Simulation summary

TiZrCu6Li2Te8 (F-43m) by rSCAN (remark: doubtful: it includes the strain energy of another functional's geometry) => energy of formation -0.56 eV/atom
PdIrNb2 (P4/mmm) by hybrid DFT (HSE06) => density of states within about 0.2 eV of the Fermi level 0.626 states/eV per atom, mean Fermi velocity 6.080 10⁵ m/s
rock salt PuAs by BEEF-vdW => volume 25.9 Å³/atom
Pd3Hf5 (110) (P4/mmm), 4.6 Å slab by hybrid DFT (HSE06) (remark: doubtful: it includes the strain energy of another functional's geometry) => surface energy 1.80 J/m2
CaPtAl4 (Cmcm) by vdW-DF-cx (remark: doubtful: it includes the strain energy of another functional's geometry) => energy of formation -0.63 eV/atom
MoTi4HfN6 (C2/m) by DFT (r2SCAN) => energy of formation -1.66 eV/atom
D024 Pt3Zr, Ta(Zr) defect (site 2 of 2), on 1 of 8 sublattice sites by TM (remark: doubtful: it includes the strain energy of another functional's geometry) => substitution energy 1.72 eV
SnNi14Mn (P4/mmm) by PBEsol+DMFT => largest lasting moment of a d shell in the paramagnet 3.569 μB, largest instantaneous moment of a d shell 3.731 μB
Zn3CdSe2Te2 (P3m1), Hg(Cd) defect, on 1 of 4 sublattice sites by r2SCAN+D3(BJ) (remark: doubtful: it includes the strain energy of another functional's geometry) => substitution energy 0.81 eV
CoNi3CuAl5 (P4mm), neutral Ni vacancy (site 2 of 3), 40-atom cell, from the pure elements by DFT (r2SCAN) => defect formation energy 1.16 eV
SnCdHg2Se4 (I-42m) by PET-MAD-S 1.6 (machine-learned potential) => energy of formation -0.32 eV/atom
NiSrO3 (10-10) (P63mc), 4.6 Å slab by hybrid DFT (HSE06) => surface energy 0.66 J/m2
WLiNa3O5 (001) (P-1), 14.1 Å slab by DFT (r2SCAN) => electron affinity 1.04 eV
CoRuMoTi3 (P4mm), Nb(Mo) defect, on 1 of 4 sublattice sites by MS1 (remark: doubtful: it includes the strain energy of another functional's geometry) => substitution energy 0.48 eV
Rb2TaF2Br4 (C2/m) by DFT (r2SCAN) => energy of formation -2.19 eV/atom
BeCsBr3 (R3m), neutral Vac(Br) defect, cell size N_atoms = 35 by RS-DDH => theoretical gap between filled and empty levels 3.781 eV, net spin moment of the cell 1 μB, largest spin moment on one atom 0.166 μB
Tl3Lu5 (P63/mcm), neutral Vac(Tl) defect, cell size N_atoms = 32 by DFT (r2SCAN) => density of states within about 0.4 eV of the Fermi level 0.811 states/eV per atom
NiTa2Si2 (C2/m) by BEEF-vdW => theoretical band gap 0.00 eV
Al2Ga2PAs3 (Pmm2) by DFT (r2SCAN) => lattice constant a 3.975 Å, lattice constant b 7.955 Å, lattice constant c 5.610 Å, density 4.205 g/cm³, mean distance to the nearest neighbour 2.413 Å, mean distance from As to its 4 nearest neighbours 2.449 Å
TaNi (P4/nmm) by DFT (PBEsol) => energy of formation -0.26 eV/atom
Cr4CP3 (C2) by DFT (PBEsol) => energy of formation -0.14 eV/atom
Bi4P4Te3S (Pm) by DFT (PBEsol) => volume 25.7 Å³/atom
AuV4SiC2 (11-20) (P-6m2), 4.4 Å slab by DFT (PBEsol) => work function 4.22 eV
SrAg2SeTe (P3m1) by hybrid DFT (HSE06) => volume 27.3 Å³/atom
CrHf2Si2 (P4/mbm), neutral Vac(Hf) defect, cell size N_atoms = 30 by DFT (PBEsol) => density of states within about 0.4 eV of the Fermi level 0.634 states/eV per atom, spin polarisation near the Fermi level -3.88 %, net spin moment of the cell 1.881 μB, largest spin moment on one atom 0.485 μB
CaSrF2 (R-3m) by DFT-LDA (remark: doubtful: it includes the strain energy of another functional's geometry) => energy of formation -3.21 eV/atom
CdBeGe2As4 (I-4), In(Cd) defect, on 1 of 5 sublattice sites by DFT (r2SCAN) => substitution energy 0.33 eV
trirutile Li2GeF6 by GW (G₀W₀@r2SCAN) => theoretical smallest direct gap 11.36 eV
Ta2NbVN4 (P-6m2), B substituting for N (next to 3 Ta and 3 V), 1 in 16 by r2SCAN+rVV10 (remark: doubtful: the moment doesn't fit the electron count, so bands are partly filled on this k-mesh) => theoretical gap between filled and empty levels 0.000 eV
PtRhRuNb (Pmmm) by v2-sregTM => density of states within about 0.4 eV of the Fermi level 0.598 states/eV per atom
Ta3Sc3Cd2Mg (Fmm2) by PET-OMat-S (machine-learned potential) => shear modulus (Hill average) 30.01 GPa, Young's modulus (Hill average) 80.16 GPa, highest zone-centre vibration of the computed cell 251.9 cm⁻¹, energy of mixing from MgScTa and CdScTa in the I4mm structure -13.71 meV/atom, Poisson's ratio (Hill average) 0.336, longitudinal speed of sound in a polycrystal 3.813 km/s
NbTaHfC3 (P4mm) by hybrid DFT (HSE06) => density of states within about 0.4 eV of the Fermi level 0.245 states/eV per atom